Calculated properties

Q: What does ωB97M-V//PBE0-D3(BJ) give for the gas-phase reaction Ir(Me-amd)(chd) + H2 → IrH(chd) + HMe-amd (Me-amd: N,N'-dimethylacetamidinato, chd: 1,3-cyclohexadiene) (remark: not checked against measurements; the saddle lies below the separated products; oxidative addition wasn't searched)?
A: The activation enthalpy at 298 K (one step, from separated reactants) is 56.3 kJ/mol, the Gibbs energy of activation at 298 K and 1 bar (one step, from separated reactants) is 94 kJ/mol, the Gibbs energy of activation at 500 K and 1 bar (one step, from separated reactants) is 120 kJ/mol and the Gibbs energy of activation at 700 K and 1 bar (one step, from separated reactants) is 146 kJ/mol.

Task: estimate the rev-vdW-DF2//r²SCAN+rVV10 result for the reaction S (adatom) + Si (top layer) → S (top layer) + Si (adatom) (an adatom's exchange into the top layer) on clean silicon (001) 2×1 surface under an equibiaxial in-plane strain of −1.5% (2.29 nm² simulation cell) (remark: not checked against measurements; a bare dimer is flat rather than buckled in some state).
Answer: reaction energy 0.66 eV and reaction energy (to the product, at the best site found) 0.40 eV

Task: estimate the rev-vdW-DF2 result for the reaction Rh(acac)(CO)2* → Rh(acac)(CO)* + CO* on Rh(211) (acac: acetylacetonate).
Answer: Rh-C distance in the transition state (breaking bond) 2.44 Å, magnitude of the transition state's imaginary frequency (rigid slab) 182 cm-1, net Bader charge on the adsorbate in the transition state -0.65 e and zero-point correction to the forward barrier -0.02 eV

Task: estimate the TASK on r²SCAN geometries result for F-43m 3C-SiC with 1.56% As occupancy of the Si site (7.6×10²⁰ cm⁻³) (neutral dopants on a regular lattice, r2SCAN cell of the dopant-free crystal, SOC off) (remark: the same calculation in HSE06 missed its lab check).
Answer: Fermi level above the valence band edge 2.410 eV, optical effective mass of the electrons 0.323 m_e and unscreened plasma energy 1.80 eV